DFT results

Crystal	Space group	Case	Functional	Remark	E_form [eV]
NiCuTe	F-43m	Niᵢ[0] defect, 24-atom cell, μ_i = μ_i(pure element)	PBEsol	-	0.50
Y₄SiSe₃	I4/mmm	Vac(Se)[0] defect (site 2 of 2), 32-atom cell, μ_i = μ_i(pure element)	PET-OMat-S (machine-learned potential)	-	4.07
VMo4Ge3	C2/c	neutral Ge vacancy (next to 2 Ge and 8 Mo), 32-atom cell, from the pure elements	PET-MAD-S 1.6 (machine-learned potential)	-	0.86
Pd₁₄CuBi	Amm2	Vac(Pd)[0] defect (site 4 of 7), 32-atom cell, μ_i = μ_i(pure element)	r2SCAN+SOC	doubtful: it includes the strain energy of another functional's geometry	1.31
SrGeN₂	I-42d	Vac(Ge)[0] defect, 32-atom cell, μ_i = μ_i(pure element)	PBEsol	-	8.33
Mg₃CdZn₄S₈	Cm	Sᵢ[0] defect, 32-atom cell, μ_i = μ_i(pure element)	SevenNet-0 (machine-learned potential)	-	1.38
PtAl₄Si	R-3m	Al(Si)[0] defect, 24-atom cell, μ_i = μ_i(pure element)	LDA	doubtful: it includes the strain energy of another functional's geometry	0.42
Cs₂Hg₃Se₄	C2/m	Csᵢ[0] defect, 36-atom cell, μ_i = μ_i(pure element)	r2SCAN	doubtful: it includes the strain energy of another functional's geometry	0.85
SrSbAsO6	P312	neutral O vacancy, 27-atom cell, from the pure elements	PBEsol	-	3.35
Na₃Ca₃InP₄	P6₃mc	Vac(Ca)[0] defect, 44-atom cell, μ_i = μ_i(pure element)	optB88-vdW	doubtful: it includes the strain energy of another functional's geometry	4.01
TiCu₂Al	P6₃/mmc	Vac(Cu)[0] defect, 32-atom cell, μ_i = μ_i(pure element)	PBEsol	-	1.51
Ge₃As₂P	C2/m	Oᵢ[0] defect, 36-atom cell, μ_i = μ_i(pure element)	HSE06+D3(BJ)	doubtful: it includes the strain energy of another functional's geometry	-1.90
TiNbAlN	P-6m2	neutral Al vacancy (next to 6 Al and 6 Nb), 32-atom cell, from the pure elements	r2SCAN+SOC	doubtful: it includes the strain energy of another functional's geometry	3.08
In₂Al₂PSb₃	Pm	Vac(In)[0] defect (next to 1 P and 3 Sb), 32-atom cell, μ_i = μ_i(pure element)	HSE06	doubtful: it includes the strain energy of another functional's geometry	2.09
Zr₃NbAl₁₂	P4mm	Zr(Al)[0] defect (site 1 of 8), 64-atom cell, μ_i = μ_i(pure element)	r2SCAN	-	0.79
Ga₄Al₃As₇	Imm2	Al(Ga)[0] defect (site 1 of 4), 28-atom cell, μ_i = μ_i(pure element)	r2SCAN	doubtful: it includes the strain energy of another functional's geometry	-0.36
RhTeCl	-	Vac(Rh)[0] defect in a sheet, 36-atom cell, μ_i = μ_i(pure element)	r2SCAN	-	2.03
Ba₂GaSnAs	P-1	Vac(Ba)[0] defect (10-fold site), 30-atom cell, μ_i = μ_i(pure element)	HSE06	doubtful: it includes the strain energy of another functional's geometry	4.38
Sr₂InRh₃Sn₄	P-4m2	Vac(Sn)[0] defect (site 2 of 3), 30-atom cell, μ_i = μ_i(pure element)	r2SCAN	-	2.37
In₃Ga₅P₅As₃	Pmm2	Vac(As)[0] defect (next to 4 In), 32-atom cell, μ_i = μ_i(pure element)	HSE06	doubtful: it includes the strain energy of another functional's geometry	2.56
Mg₆CdZnO₈	Cmmm	Vac(O)[0] defect (next to 2 Cd, 2 Mg and 2 Zn), 32-atom cell, μ_i = μ_i(pure element)	r2SCAN	-	4.25
Ag₁₂GaSn₃	P4/mmm	Vac(Ag)[0] defect (site 5 of 5), 32-atom cell, μ_i = μ_i(pure element)	r2SCAN+SOC	doubtful: it includes the strain energy of another functional's geometry	0.50
Y₄ScSe₇	Cm	Vac(Y)[0] defect (site 2 of 4), 36-atom cell, μ_i = μ_i(pure element)	LDA	doubtful: it includes the strain energy of another functional's geometry	3.53
RuIr2NiAl4	P4mm	neutral Ru-on-Ir antisite (14-fold site), 32-atom cell, from the pure elements	HSE06	doubtful: it includes the strain energy of another functional's geometry	0.14
Rb₂NaRhBr₆	P-3m1	Vac(Br)[0] defect, 30-atom cell, μ_i = μ_i(pure element)	r2SCAN	-	2.06
HfBr2I2	P2/c	neutral Hf vacancy, 30-atom cell, from the pure elements	HSE06+D3(BJ)	doubtful: it includes the strain energy of another functional's geometry	8.01
SrRh₆Sn₃As	P-6m2	Vac(Sn)[0] defect, 33-atom cell, μ_i = μ_i(pure element)	MACE-MPA-0 (machine-learned potential)	-	2.91
HfCo₄Zn₈	C2/m	Hᵢ[0] defect, 26-atom cell, μ_i = μ_i(pure element)	r2SCAN	-	0.04
NbW₃Se₅Te₃	Cm	Vac(Se)[0] defect (site 1 of 5), 24-atom cell, μ_i = μ_i(pure element)	rVV10	doubtful: it relaxed to a cell whose proportions differ from the given one's by over 8%	3.10
SrBiO3	R3	neutral Sr vacancy (site 2 of 2), 30-atom cell, from the pure elements	r2SCAN	-	7.76
La₄Cu₃S₄O₄	Fmm2	Laᵢ[0] defect, 30-atom cell, μ_i = μ_i(pure element)	r2SCAN+D3(BJ)	-	-0.91
PdIn	C2/m	Vac(In)[0] defect (next to 5 In and 6 Pd), 30-atom host supercell, In-rich regime	PBEsol	-	2.16